First-principles data

crystal & space group & system & functional & result \\
\hline
WSSe & P-3m1 & -2.4% (0001) biaxial strain & rev-vdW-DF2 & volume per atom 19 Å3/atom \\
Si2CSn & Fmm2 & +3% (010) biaxial strain & GGA-PBEsol & volume per atom 19 Å3/atom \\
SrCaSb4 & P-1 & -0.5% (001) biaxial strain & GGA-PBEsol & N(E) within ~0.4 eV of E_F 0.319 states/eV per atom; ΔE vs. the undeformed cell 0.438 meV per atom; mean biaxial stress (tension positive) -0.456 GPa \\
MgZn2O3 & P3m1 & +3% (0001) biaxial strain & r²SCAN & volume per atom 12 Å3/atom \\